Ge3Se5F2 [P-1, No. 2] by r2SCAN+rVV10 => bulk modulus B0 17 GPa
HfZrC2 [R-3m], (10-14) surface, slab: large by r²SCAN => ΔE_H* (r2SCAN) -0.60 eV
RhPd3ZnIn3 [R-3m, No. 166], (11-23) slab by r²SCAN => E_surf 1.1 J m-2
Pt2SbTe3 [R-3] by r²SCAN => atomic volume 24 Å^3/atom
Fe2Co3Pd6Sn [P4/mmm, No. 123] by r²SCAN => atomic volume 14 Å^3/atom
RuTaO4 [P2_12_12, No. 18] by r²SCAN => maximum on-site magnetic moment 0.57 μ_B, spontaneous magnetization 0.00 T, E(lowest non-FM order) − E(FM) -7 meV per magnetic atom
B2TeO6 [P-1, No. 2] by r2SCAN+D4 => atomic volume 11 Å^3/atom
SnMoO4 [P213] by r²SCAN => shear modulus of elasticity 17 GPa, Young's modulus E 40 GPa